Simulation summary

Crystal, System, Method, Remark, Result
wurtzite-type GaN with boron substituted on 2.08% of the cation sites, "zero external stress, single Ga₄₇BN₄₈ SQS cell, lowest-lying free (unconstrained) switching path found, 48-f.u. cell", DFT-r2SCAN, not checked against measurements, energy barrier for polarization reversal 113.8 meV per formula unit
wurtzite Al0.83Sc0.17N with In on 4.17% of the cation sites, "stress-free, one quasi-random Al38Sc8In2N48 cell, uniform polarization reversal through the layered hexagonal structure", r2SCAN+rVV10, not checked against measurements, "energy barrier for polarization reversal 177.5 meV per formula unit; energy of the switched state referenced to the as-built state, dopants staying on the same sites 0.8 meV per formula unit; spontaneous polarisation along c, taken as half the switched charge 123.7 μC/cm2"
Pca2₁ HfO₂ with 3.12% Nb on cation sites and 1.56% N on anion sites, "zero external stress, single Hf₃₁NbO₆₃N SQS cell, lowest-lying free (unconstrained) switching path found, 32-f.u. cell", r2SCAN+rVV10, not checked against measurements, energy barrier for polarization reversal 60.2 meV per formula unit
wurtzite-type Ga₀.₇₅Sc₀.₂₅N with aluminum substituted on 50% of the cation sites, "zero external stress, single Al₂₄Sc₁₂Ga₁₂N₄₈ SQS cell, lowest-lying free (unconstrained) switching path found, 48-f.u. cell", r2SCAN+rVV10, not checked against measurements, energy barrier for polarization reversal 80.6 meV per formula unit